Calculations on CaPd2Bi (space group Fm-3m) with r²SCAN yield a calculated VBM–CBM gap of 0.00 eV. Calculations on C6H4N6 (space group P21/c) with r²SCAN+SOC yield a spin-orbit-induced spin splitting in the valence band of 0.00 meV, a valence-band spin-splitting coefficient α of 0.00 eV Å, a spin-splitting energy ΔE (CB) of 0.00 meV and a conduction-band spin-splitting constant α of 0.00 eV Å. Calculations on CaLaCu₂ (space group P2₁/m) with r²SCAN yield a C11 of 46.7 GPa, a C12 of 44.0 GPa, a C13 of 26.9 GPa, a C22 of 68.2 GPa, a C23 of 42.4 GPa and a C33 of 70.1 GPa. With r²SCAN, we obtain for KNa3RuO5 (space group C2/m) a m*h,b of 11 m_0 and a hole eff. mass (2° from a) of 43 m_0.